First-principles data

## amorphous Si3N4 with 4.3 NH2 and 4.3 NH per nm², reaction N-H* + AlH3(NMe3) → N-AlH2(NMe3)* + H2 (AlH3(NMe3) = trihydrido(trimethylamine)aluminium), 1.16 nm² cell, gas at 10 Pa
transition-state theory on ωB97M-V//r²SCAN+rVV10 results
remark: r2SCAN+rVV10 missed its lab check on sticking probabilities; its edge-sharing tetrahedra may be unusually reactive; one patch of a glass that a learned potential made; the slab has a lower form; with estimated vibrations
log10 of the rate constant of the reaction from the adsorbed state in s⁻¹ (250 °C): 0.4

## methylated amorphous SiO2 (a model of SiOCH), with 2.8 Si-CH3 and 1.4 OH per nm², reaction O-H* + Ru(chd)(CO)3 → O-Ru(CO)3(chd·H)* (Ru(chd)(CO)3 = tricarbonyl(1,3-cyclohexadiene)ruthenium) at a full inhibitor layer of acetic acid (bound by AcOH + OH* → C2H3O2* + H2O; 0.7 per nm²), 1.45 nm² cell, gas at 10 Pa
transition-state theory on HSE06-D3(BJ)//r²SCAN+rVV10 results
remark: not checked against measurements; a higher saddle may lie on the way; an unconfirmed saddle; one patch of a glass that a learned potential made; the slab may have a lower form; with estimated vibrations
log10 of the rate constant of the reaction from the adsorbed state in s⁻¹ (250 °C): -16.6

## bare Ru(0001) surface, reaction AlCl3 → AlCl2* + Cl* at a full inhibitor layer of (dimethylamino)trimethylsilane (bound by SiMe3(NMe2) → SiC5H14N* + ½ H2; 1.9 per nm²), less one molecule per cell,, 1.57 nm² supercell, gas pressure 10 Pa
transition-state theory on rev-vdW-DF2//r²SCAN+rVV10 results
remark: not checked against measurements; an unconfirmed saddle; with estimated vibrations
log10 of the rate constant of the reaction from the adsorbed state in s⁻¹ (250 °C): 12.1

## bare Cu(111), reaction [C4H9S]* + Ru(EtCp)2 → EtCp* + [C4H9S]Ru(EtCp) (Ru(EtCp)2 = bis(ethylcyclopentadienyl)ruthenium) at a full inhibitor layer of butanethiol (bound by BuSH → C4H9S* + ½ H2; 6.1 per nm²), less one molecule per cell,, 1.48 nm² cell, gas at 10 Pa
transition-state theory on rev-vdW-DF2//r²SCAN+rVV10 results
remark: not checked against measurements; a higher saddle may lie on the way; an inhibitor lifts off the surface, over an unknown barrier; an unconfirmed saddle; includes a rearrangement of the surface; the top may be a constrained point on the way into the layer; with estimated vibrations
log10 of the rate constant of the reaction from the adsorbed state in s⁻¹ (250 °C): -12.9

## amorphous HfO2 film surface with an areal OH density of 6.7/nm², reaction O-H* + Hf(NMe2)4 → O-Hf(NMe2)3* + HNMe2 (Hf(NMe2)4 = tetrakis(dimethylamido)hafnium) at a full inhibitor layer of 1,2,4-triazole (bound by triazole + OH* → C2H2N3* + H2O; 4.2 per nm²), 1.19 nm² supercell, gas pressure 10 Pa
transition-state theory on optB88-vdW//r²SCAN+rVV10 results
remark: not checked against measurements; one patch of a glass that a learned potential made; with estimated vibrations
log10 of the rate constant of the reaction from the adsorbed state in s⁻¹ (250 °C): -0.6

## hydroxylated m-ZrO2(-111) slab carrying 4.5 bridging OH per nm², reaction [C4H9S]* + Ru(EtCp)2 → EtCp* + [C4H9S]Ru(EtCp)* (Ru(EtCp)2 = bis(ethylcyclopentadienyl)ruthenium) at a full inhibitor layer of butanethiol (bound by BuSH + OH* → C4H9S* + H2O; 3.0 per nm²), less one molecule per cell,, 1.33 nm² supercell, gas pressure 10 Pa
transition-state theory on optB88-vdW//r²SCAN+rVV10 results
remark: not checked against measurements; from a constrained structure, not a true saddle; with estimated vibrations
log10 of the rate constant of the reaction from the adsorbed state in s⁻¹ (250 °C): -6.9

## amorphous Al2O3 film surface with an areal OH density of 7.2/nm², reaction [C5H7O2]* + WCl5 → Cl* + [C5H7O2]WCl4* at a full inhibitor layer of acetylacetone (enol) (bound by Hacac + OH* → C5H7O2* + H2O; 3.6 per nm²), less one molecule per cell,, 1.11 nm² supercell, gas pressure 10 Pa
transition-state theory on HSE06-D3(BJ)//r²SCAN+rVV10 results
remark: not checked against measurements; a surface atom is drawn up, over an unknown barrier; from a constrained structure, not a true saddle; one patch of a glass that a learned potential made; the slab has a lower form; with estimated vibrations
log10 of the rate constant of the reaction from the adsorbed state in s⁻¹ (400 °C): 10.4

## bare W(110) surface, reaction MoOF4 → MoOF3* + F* at a full inhibitor layer of acetylacetone (enol) (bound by Hacac → C5H7O2* + ½ H2; 2.7 per nm²), 1.48 nm² supercell, gas pressure 10 Pa
transition-state theory on rev-vdW-DF2//r²SCAN+rVV10 results
remark: not checked against measurements; other bonds change too; the adsorbed precursor is ionized, so this holds only at about one per cell; with estimated vibrations
log10 of the rate constant of the reaction from the adsorbed state in s⁻¹ (400 °C): 9.5
log10 of the forward rate per site in s⁻¹, ignoring the reverse reaction (400 °C): 3.5